| compound | space group | system | method | remark | result |
|---|---|---|---|---|---|
| aminated m-HfO2(001) carrying 3.8 μ2-NH2 and 3.8 μ2-OH per nm² | - | band of the bend of OH bonded to two Hf (the lower in wavenumber of 2 such; one mode per cell) at the reacting site before the step N-H* + SiMe3(NMe2) → N-SiMe3* + HNMe2, in-plane cell area of 1.1 nm² | r2SCAN+rVV10 | such values missed their lab check in r2SCAN+rVV10 | ω_harm 836 cm⁻¹; harmonic band position after H → D exchange 604 cm⁻¹ |
| regular Si–O bond near the interface between amorphous SiO2 and amorphous La2O3 on top of it | - | 2.7 Å into the amorphous SiO2 from interface 1, total charge 0, reaction: Si-O + NH3 → Si-NH2 + H-O | RPBE | one path at one site in one model; not checked against measurements | forward energy barrier 2.59 eV; ETS − EFS 2.79 eV; reaction energy ΔEr (EFS − EIS) -0.19 eV |
| V_O near the amorphous-Al2O3/ZnO(11-20) interface | - | 5.5 Å into the ZnO from interface 1, total charge 0, reaction: the O vacancy + H2 → 2 H on its cations | DFT-r2SCAN | one path at one site in one model; only H's modes are counted; not checked against measurements | zero-point energy correction to the forward activation energy, with hydrogen -0.143 eV; ΔE_ZPE‡ (forward, D) -0.101 eV; zero-point energy correction to the reverse barrier for hydrogen -0.077 eV; zero-point energy correction to the reverse barrier for deuterium -0.054 eV; ZPE(final state) − ZPE(initial state), H isotope -0.066 eV; difference in zero-point energy between products and reactants, with deuterium -0.047 eV |
| rock salt ZnS with Ca on 50% of the cation sites | - | stress-free, one quasi-random Zn24Ca24S48 cell | HSE06 on r2SCAN+rVV10 geometries | this method missed its lab check | calculated E_gap (counting any defect levels) 3.04 eV |
| 3C-SiC | F-43m | Mg on Si's site, 3C polytype, charge 0, spin 1, about C3v symmetry, nucleus: Si with 4 C at 1.84 to 1.89 Å, 1.84 Å from the atom with the most spin, mean of 3 alike | DFT-HSE06 | the isotropic part lacks core polarization | isotropic ²⁹Si hyperfine parameter A_iso 11.7 MHz; b(²⁹Si) (A∥ = a + 2b) 0.21 MHz |
| (2×1)-reconstructed Si(100) surface with each dimer capped by one NH2 and one H and all NH2 on the same side of the row | - | band of the Si-N stretch of NH bonded to Hf and Si (one mode per cell) at the reacting site after the step N-H* + Hf(NEtMe)4 → N-Hf(NEtMe)3* + HNEtMe, in-plane cell area of 1.2 nm² | rev-vdW-DF2 | not checked against measurements; the product may have lower forms | IR intensity per cell with the field normal to the surface 68 km/mol |
| NiSi2 | Fm-3m | fluorite-type structure, in tension along [111], other stresses relaxed | DFT-PBEsol | the same calculation in r2SCAN missed its lab check; in r2SCAN an instability sets in before the peak | tensile σ_ideal (first true-stress peak) 25.2 GPa |
| AlN | - | point defect Na_Al, charge 0, spin 1, about Cs symmetry, nucleus: N with 3 Al at 1.88 to 1.91 Å and 1 Na at 2.21 Å, with the most spin, mean of 2 alike | DFT-HSE06 | - | Np↑ − Np↓ in the atom's PAW sphere 0.495 electrons |
| bare W(110) | - | ordered monolayer of the carboxylic acid C7H5F9O2 (R-COOH → RCOO* + ½ H2, R = 1H,1H,2H,2H-perfluorohexyl), 2.83 molecules per nm², 1 per cell | r2SCAN+rVV10 on rev-vdW-DF2 geometries | not checked against measurements | work function of the unfunctionalized surface 5.03 eV |
| bare β-Mo2N(001) | - | ordered monolayer of the phosphonic acid C6H7O3P (R-PO(OH)2 → RPO3H* + ½ H2, R = phenyl), 3.69 × 10¹⁴ molecules/cm², 2 per cell | optB88-vdW on rev-vdW-DF2 geometries | not checked against measurements; r2SCAN+rVV10's magnetism here may be an artefact; noisy by about 0.05 eV | work function of the unfunctionalized surface 4.15 eV |
| dissociation of adsorbed SiHF2 into adsorbed SiHF and F on the Co/Si-terminated CoSi2(110) surface | - | - | RPBE//rev-vdW-DF2 | not checked against measurements | surface reaction energy ΔE, each adsorbate in its own cell 0.42 eV |
| β-Ga2O3 (space group C2/m) doped with 6.3×10²⁰ cm⁻³ Pb substituting for 1.67% of the Ga | - | dopants: neutral and periodic, site neighbors: 6 O, lattice: undoped r2SCAN, site symmetry: m, SOC: off | TASK on r2SCAN geometries | not checked against measurements; another form is close in energy, and other methods may prefer it | calculated mean energy of the in-gap dopant band (minority spin, VBM = 0) 3.11 eV; calculated minority-spin in-gap impurity band minimum (energy above the VBM) 3.02 eV; calculated top of the spin-down (minority) in-gap impurity band, referenced to the valence band top 3.13 eV; occupancy of the minority-spin in-gap impurity band 0.0 %; Pb-projected weight of the in-gap impurity band (minority spin) 40 %; contribution of the atoms neighboring Pb to the minority-spin in-gap impurity band 48 % |
| SiHCl2 adsorbed on the Si-terminated (011) surface of MnP-type RhSi (axes b < a < c) with 12.6 Si per nm² adsorbed beforehand | - | in-plane cell area 1.58 nm² | rev-vdW-DF2 | this method missed its lab check on clean surfaces; the search may have missed a lower arrangement of the layer | E_form (ref. HCl(g), SiH4(g), H2(g)) -2.42 eV |
| reaction in water of the H2F3⁻ anion with the silicon nitride model compound Si(NH2)2(OH)-N(SiH3)2 to break the Si–N bond | - | 3 additional explicit water molecules, 1 M etchant, associative mechanism | LC-ωPBE-D3(BJ)/SMD//B3LYP-D4 | this method missed its lab check; the vibrations don't confirm a saddle | relative Gibbs energy of the third transition state (Si-F bond formation, 25 °C, separated reactants = 0) -23.2 kJ mol⁻¹ |
| amorphous In-Ga-Zn oxide (In:Ga:Zn = 1:2:1) | - | O atom (bonded to 2 In and 1 Ga; 2.58 Å from the defect) at interstitial H (charge +1; as a hydroxyl; nearest metals Ga at 2.4 Å, Ga at 2.5 Å, In at 2.6 Å, Ga at 2.7 Å and In at 3.0 Å) | DFT-r2SCAN | not checked against measurements; a learned potential made the glass; without the cell's charged background, about 0.2 eV higher per unit of positive charge; with the core hole its sign may differ | initial-state O 1s core-level shift (CLS) from the mean O binding energy in the defect-free film 0.32 eV; O 1s binding energy shift in the initial-state approximation, relative to the same atom without the defect 0.13 eV |
| MoC | No. 187 | Ge solute, element-rich limits at μi = μi(pure element) or where a vacancy formation energy reaches zero, other compounds neglected | optB86b-vdW on r2SCAN geometries | not checked against measurements | activation energy for interstitial diffusion at equilibrium under Mo-rich conditions, referenced to the most stable site 5.24 eV; activation energy for interstitial diffusion at equilibrium under C-rich conditions, referenced to the most stable site 4.79 eV |
| reaction Hf(CH3O)(MeCp)2(NH)* → Hf(CH3OH)(MeCp)2N* on Hf/N-terminated HfN(100) | - | - | rev-vdW-DF2 | this method missed its lab check | activation barrier relative to the adsorbed reactant 2.51 eV |
| amorphous In-Ga mixed oxide with a molar In-to-Ga ratio of 1:5 | - | O atom (bonded to 1 In and 2 Ga; 2.90 Å from the defect) at an O vacancy holding one H (charge +1; as H on metal; the missing O was bonded to 1 In and 2 Ga; nearest metals Ga at 1.8 Å, In at 2.3 Å, Ga at 3.0 Å, Ga at 3.6 Å and Ga at 3.7 Å) | DFT-r2SCAN | such values missed their lab check; a learned potential made the glass; includes a lasting rearrangement of the glass; the sign means little, as η is near 1 | ¹⁷O NMR quadrupolar coupling parameter C_Q -4.77 MHz; quadrupole asymmetry parameter η 0.98 |
| antipolar orthorhombic (Pbca) HfO2 with Al on 12.5% of the cation sites and compensating vacancies on 3.12% of the O sites | - | clamped to the polar phase's (111) plane at +2% biaxial strain, in its own lowest orientation, one quasi-random Hf28Al4O62 cell | HSE06 on r2SCAN+rVV10 geometries | not checked against measurements; the monoclinic phase is strongly distorted | excess energy over the monoclinic thin film 69.6 meV per formula unit |
| individual Na atom on the (100) surface of Au | - | - | RPBE | the same calculation in r2SCAN+rVV10 missed its lab check on barriers | Ed (hopping, easiest direction) 0.190 eV; adatom–surface atom exchange barrier, Eex 0.438 eV |
| interstitial H in amorphous In-Hf oxide (In:Hf = 5:1) | - | 155-atom sample no. 2, Fermi level at the conduction band minimum, against ½H2 | HSE06 (relaxed in HSE06) | a learned potential made the glass; not checked against measurements | lowest defect formation energy over all sites, charge state +1 -0.89 eV; defect formation energy at the lowest-energy site (q = -1, only the hydride counted for q = -1) 0.94 eV; defect formation energy at the lowest-energy site (q = -1, OH beside two trapped electrons) 0.55 eV |
| gaseous InH(OH)2 | - | name: hydridodihydroxoindium | G0W0@ωB97X-D3(BJ)//ωB97X-D3(BJ) | not checked against measurements | IE of occupied level 2, numbered from the top with degenerate levels merged 11.4 eV; IE of occupied level 3, numbered from the top with degenerate levels merged 11.6 eV; IE of occupied level 4, numbered from the top with degenerate levels merged 13.6 eV; IE of occupied level 5, numbered from the top with degenerate levels merged 15.5 eV; IE of occupied level 6, numbered from the top with degenerate levels merged 16.4 eV; IE of occupied level 7, numbered from the top with degenerate levels merged 24.9 eV |
| the aqueous cleavage of the Al-O bond of Al(OH)2(H2O)-OAl(OH)2(H2O) (a cluster model of Al2O3) by H3PO4 | - | 3 further explicit waters, etchant at 1 mol/L, a path on which the metal first binds the new group | ωB97M-V/C-PCM//B3LYP-D4 | this method missed its lab check; includes the metal's uptake of water; the metal may hold too few waters; forms with a further bridge, which can be much lower, were left out | G(reactant complex) − G(separated reactants) at 25 °C -61.9 kJ mol⁻¹; G(TS1) − G(separated reactants) for Al–O formation at 25 °C -39.1 kJ mol⁻¹; Gibbs free energy of the intermediate (bond intact, new non-water ligand on the metal) relative to the separated reactants at 25 °C -84.6 kJ mol⁻¹; ΔG_TS2 relative to the free reactants (Al-O breaking, T = 25 °C) -28.6 kJ mol⁻¹; free energy of the product complex with respect to the isolated reactants at 25 °C -72.5 kJ mol⁻¹ |
| polar orthorhombic ZrO2 (space group 29) with a cation-site Ce fraction of 12.5% | - | epitaxial constraint: polar phase (111), biaxial strain 0%, orientation of lowest energy for this phase, 1 SQS, Zr28Ce4O64 | r2SCAN+rVV10 | not checked against measurements | shortest pseudocubic lattice parameter 5.117 angstrom; length of the middle pseudocubic axis 5.146 angstrom; long-axis lattice parameter of the pseudocubic cell 5.302 angstrom |
| IrAl | No. 221 | vacancy-assisted bismuth migration, substitutional on the Al site, paired with V_Al | optB86b-vdW on r2SCAN geometries | the same calculation in r2SCAN missed its lab check; an upper bound | activation energy of diffusion at a fixed vacancy concentration 1.24 eV |
| the aqueous conversion of [WO3(C2H4NO2)(C2H5NO2)]⁻ (distorted octahedral, singlet, ligand bound by 1 amine N and 2 carboxyl O, protonated at amine N) to [WO2(C2H4NO2)(C2H5NO2)(OH)2]⁻ (octahedral, singlet, ligand bound by 1 amine N and 1 carboxyl O, protonated at amine N) | - | balanced by liquid water; ligand, in any protonation state: glycinate | LC-ωPBE-D3(BJ)/SMD//B3LYP-D4 with no outer waters | not checked against measurements | standard Gibbs energy change at 25 °C 20.2 kJ mol⁻¹ |
| TiF3-NH2 + H2O2 reaction (aq, Ti–N cleavage, O–O retained, cluster model of oxidized Ti nitride surface) | - | 3 additional explicit water molecules, 1 M etchant, pathway in which the metal first binds the incoming group | ωB97M-V/SMD//B3LYP-D4 | this method missed its lab check; the metal has fewer neighbors than in many solids, so may react far more easily than its film; the metal may hold too few waters; ωB97M-V's barriers on metals are below measured ones | gas-phase electronic component of the free-energy barrier at 25 °C 47.9 kJ mol⁻¹; continuum solvation contribution to ΔG‡ at 25 °C -0.2 kJ mol⁻¹; ΔZPE‡ at 25 °C -4.2 kJ mol⁻¹; thermal enthalpy term ΔH‡_therm of the Gibbs energy of activation at 25 °C -1.3 kJ mol⁻¹; -TΔS term in the Gibbs free energy barrier at 25 °C 2.1 kJ mol⁻¹ |
| amorphous mixed oxide of indium, gallium and zinc in the atomic proportions 3:1:2 | - | In atom (with a share of the trapped electrons; neighbours O at 2.15, 2.17, 2.23 and 2.23 Å; nearest metal In at 2.78 Å; 4.21 Å from the defect) at interstitial H (charge -1; as a hydroxyl; nearest metals Ga at 2.3 Å, Zn at 2.5 Å, In at 2.6 Å, In at 2.8 Å and Zn at 2.8 Å) | HSE06 on r2SCAN geometries | such values missed their lab check, which had only other elements; a learned potential made the glass; it may ionize in a larger cell; metals trap two of the electrons, and in HSE06 such forms are almost never as stable as charge +1 | quadrupole coupling constant C_Q of ¹¹⁵In -249 MHz; quadrupole asymmetry parameter η 0.58 |
| an O vacancy in amorphous In-Si oxide (In:Si = 14:1) | - | Fermi level at the conduction band minimum, against ½O2 | HISS | a learned potential made the glass; not checked against measurements; some of its traps are shallow in r2SCAN, and may ionise in a larger cell | standard deviation of the formation energy over sites, charge state 0 0.67 eV |
| substitutional F at the O site in amorphous InGaZnO4 quenched at 270 K/ps | - | oxygen site, original nearest neighbors: Ga 1.82 Å, In 2.14 Å, In 2.32 Å | HSE06 (relaxed in HSE06) | a learned potential made the glass; not checked against measurements; one site in one model | Fermi level, counted upwards from the conduction band minimum, at which the ion takes two electrons and parts into a neutral O vacancy and a distant ion (charge +1) 0.43 eV |
| sublimation 1/2 Al2(CH2SiMe3)4(OiPr)2(s) → AlC11H29OSi2(g) (CH2SiMe3 has SMILES C[Si](C)(C)[CH2-]) | - | molecular crystal, space group P-1, Z = 2 in the primitive cell, hypothetical structure based on the In analogue | r2SCAN-D4//rev-vdW-DF2 | the same calculation in rev-vdW-DF2 missed its lab check on differences between like compounds | sublimation energy at 0 K without ZPE 192.9 kJ mol⁻¹; estimated sublimation enthalpy ΔH_sub at 298 K (static ΔE_sub − 2RT) 188.0 kJ mol⁻¹ |
| CHF3 on clean Al(111) | - | adsorbed without dissociation, 0.91/nm² | vdW-DF2 | the same calculation in r2SCAN+rVV10 missed its lab check | ΔE_ads (negative means binding) -0.17 eV |